Computed values

one-shot HSE06 on r2SCAN+rVV10 orbitals and geometries run on a free-standing (101) film of 6 cation layers cut from tetragonal (P42/nmc) ZrO2, indexed on a 3.6 × 3.6 × 5.2 Å cell, bare, doped with 1 Sr for Zr and 1 O vacancy per 45 Å² cell, dopants in the outermost cation layer (remark: not checked against measurements) finished: E_sol (from rock-salt SrO, releasing m-ZrO₂) = -1.907 eV per Sr